Calculated properties

| Formula | Space group | System | Method | Volume [Å³/atom] |
|---|---|---|---|---|
| trigonal AuNi2Sn2 | P3m1 | - | PET-OMat-S (machine-learned potential) | 17.4 |
| monoclinic C7H3F2Sb | P21/m | - | rVV10 | 13.1 |
| rhombohedral F2La2OSe | R-3m | at 8 GPa | SevenNet-0 (machine-learned potential) | 17.3 |
| Ca2Au4GaGe3 | P-4m2 | at 8 GPa | PET-OMat-S (machine-learned potential) | 19.3 |
| monoclinic AsAuSe2Y4 | P2/m | +1.6% uniaxial strain along [010] | DFT-PBEsol | 23.9 |
| orthorhombic Co2Fe5Mn | Pmmm | - | DFT-r2SCAN | 11.7 |
| rhombohedral Mn2O6TiZn | R3 | -1.5% biaxial strain in the (0001) plane | DFT-r2SCAN | 10.0 |
| rhombohedral ordered In0.25Ga0.75P0.5As0.5 | R3m | - | PET-OMAD-S (machine-learned potential) | 22.7 |